According to HSE06, Ir on Ge's site in Ge4Se3S (P-1) (an ordered alloy, on the 2i site with 1 S + 2 Se neighbours at a mean 2.53 Å) (remark: a charge may not be stable) has a ZPL energy for electron capture by the +1 charge state of 0.78 eV, a relaxation energy E_rel (electron capture, initial charge +1) of 0.31 eV, a mean phonon energy ħω for electron capture at q = +1 of 22 meV, a lower bound on the Huang–Rhys factor S for electron capture in charge state +1 of 14.2, a classical electron capture barrier ΔE_b (initial charge +1) of 0.18 eV and an E_em (radiative e⁻ capture, initial charge +1) of 0.48 eV.
According to r2SCAN+rVV10//rev-vdW-DF2, SiF4(a) → SiF3(a) + F(a) on the Ir(100) facet (remark: not checked against measurements) has a reaction energy with each species adsorbed separately of -0.03 eV.
At the LAK on r2SCAN geometries level, an O atom (bonded to 2 In and 1 Ga; to 3 In and 1 Ga without the defect; 2.11 Å from the defect) at interstitial H (charge +1; as a hydroxyl; nearest metals Ga at 2.5 Å, In at 2.5 Å, In at 2.6 Å, In at 2.6 Å and In at 3.1 Å) in a-InGaO (In:Ga = 3:1) (remark: such values missed their lab check; a learned potential made the glass) shows a ¹⁷O quadrupole coupling C_Q (eQV_zz/h) of 3.37 MHz.
According to r2SCAN, wurtzite AlN with Ca on 8.33% of the cation sites and Hf on 8.33% of the cation sites ((0001) film at -2% biaxial strain, one quasi-random Al40Ca4Hf4N48 cell, lowest unconstrained path found for polarization reversal in 48 formula units) (remark: not checked against measurements) has an energy barrier to polarisation reversal, ΔE_b of 77.0 meV per formula unit.
According to r2SCAN on r2SCAN+rVV10 geometries, chlorine-doped 2H-MoS2 (P63/mmc) at a doping level of 7.7×10²⁰ atoms/cm³ (2.08% S-site substitution) (bulk, supercell with neutral dopants, fixed undoped r2SCAN+rVV10 lattice, Wyckoff site symmetry m, spin-orbit coupling omitted) (remark: not checked against measurements; another form is close in energy, and other methods may prefer it) has a valence-band shift ΔE_v relative to the undoped crystal, aligned at the host cores of -0.016 eV, a fraction of spectral weight preserved at the valence band edge of 98 %, a VBM weight on Cl of 0.2 %, a valence band edge spin splitting (minority minus majority) of 0.020 eV, a change in CBM energy due to doping, with the host atom cores as reference of -0.055 eV and a spectral weight P_Km(k) of the conduction band edge state of 87 %.
At the HSE06 on r2SCAN geometries level, a Ga atom (bonded to 4 O; 3.29 Å from the defect) at an O vacancy with one H 2.2 Å away (charge -1; as H on metal; the missing O was bonded to 1 In, 1 Ga and 1 Zn; the metals nearest to the vacant site are In at 1.6 Å, Ga at 1.7 Å, Zn at 2.5 Å, Zn at 2.7 Å and Ga at 3.7 Å) in amorphous InGaZnO4 (remark: such values missed their lab check; a learned potential made the glass; metals trap two of the electrons, and in HSE06 such forms are almost never as stable as charge +1) shows a C_Q (e²qQ/h) of ⁷¹Ga of 9.4 MHz.
According to DD-PBE0 on HSE06 geometries, the boron-aluminum pair (B_Ga–Al_Ga) in GaN (gallium(III) nitride) (charge +1, spin 1/2, about Cs symmetry, nucleus: N with 1 Al at 1.89 Å and 2 Ga at 1.94 Å, with the most spin) has an a_iso(¹⁴N) of 26.1 MHz, an axial part b of the ¹⁴N hyperfine interaction (A∥ = a_iso + 2b) of 36.4 MHz, a ¹⁴N quadrupole coupling constant e²qQ/h of 4.72 MHz and an integrated spin magnetization in the atom's Voronoi volume of 0.789 electrons.
At the rev-vdW-DF2 on r2SCAN+rVV10 geometries level, one Zr atom on free-standing monolayer 1H-MoSe2 with two neighbouring empty Se columns (remark: not checked against measurements; leaving the opening costs more) shows an energy barrier for passing through the monolayer from the landing site of 0.68 eV.
According to r2SCAN, rhenium on the titanium site in tetragonal strontium titanium oxide (spin state with total moment 2 μB for defect charge +1 and 3 μB for defect charge 0) (remark: depends on the cell's size; may include a distortion of the host itself) has a mass-weighted structural difference ΔQ = (Σ m_i ΔR_i²)^½ between charge states +1 and 0 of 1.35 amu^½ Å and a largest atomic displacement between the +1 and 0 charge states of 0.06 Å.
According to r2SCAN+rVV10, the reaction Ta-O + HBr → Ta-Br + H-O of one molecule with one Ta-O bond in a-Ta2O5 (for one 1.89 Å Ta–O bond chosen for its low-energy transition state, attacked Ta coordinated by 5 O, leaving O by 2 Ta, Ta–O–Ta angle 160°) (remark: a learned potential made the glass; the molecule splits at another bond first; the attacked bond doesn't fully break) has a zero-point energy correction to the reaction energy (relative to the free gas and the empty glass) of 0.17 eV.
At the r2SCAN+rVV10 level, HfS2 (hafnium disulphide) (P-3m1) (1T polytype, shear on the (0001) plane along [-1100], all other stress components relaxed) (remark: the indices depend on the axes' setting, which may be turned 180° about c from the usual one) shows an elastic strain energy per atom at a shear strain of 1.4% of 0.1 meV per atom, an elastic strain energy per atom at a shear strain of 3.5% of 0.9 meV per atom, an elastic strain energy per atom at a shear strain of 7% of 3.7 meV per atom, an elastic strain energy per atom at a shear strain of 10.5% of 7.7 meV per atom, an elastic strain energy per atom at a shear strain of 12.2% of 9.9 meV per atom and an elastic strain energy per atom at a shear strain of 14% of 12.1 meV per atom.
According to rev-vdW-DF2, CH3CHOH adsorbed on Ru(0001) with a precoverage of 5.9 CH3 nm⁻² (A = 1.02 nm²) (remark: this method missed its lab check on clean surfaces) has a formation energy taking CH4(g), H2O(g) and H2(g) as reference states of 1.70 eV and a ΔE_ads relative to the clean surface (positive = weaker adsorption) of 0.47 eV.